Calculated properties

- Y₂Co₁₄Ga₃ (space group No. 160): r2SCAN ΔHf -0.2 eV per atom
- Ba₂Pd₃Au (space group No. 166): r2SCAN CIELAB lightness L* 75, color coordinate a* -1, colour coordinate b* -1, metric chroma C*ab 1
- Mg2NiPd (space group P4/mmm): r2SCAN Im ε_inter at ħω = 3 eV 8.5, Im ε_inter at ħω = 5 eV 3.9
- Fr2MoF6 (space group I4/mmm): r²SCAN+U average volume of francium atoms by Bader partitioning 40.1 Å3, average volume of molybdenum atoms by Bader partitioning 10.2 Å3, average volume of fluorine atoms by Bader partitioning 16.7 Å3